Calculated properties

Q: What does MGGAC give for PuRu (Pm-3m, cubic) (remark: doubtful)?
A: The computed band gap is 0.0 eV.

Task: estimate the M06-SX result for GdInO3 (P63cm).
Answer: computed widest gap near the Fermi level 3.652 eV, computed gap between filled and empty levels 3.652 eV and largest spin moment on one atom 6.889 μB